Simulation summary

Calculations on hexagonal lutetium aluminum arsenide Lu2AlAs3 [P-6m2, no. 187] with PET-OMat-S (machine-learned potential) yield a volume of 22 Å^3/atom.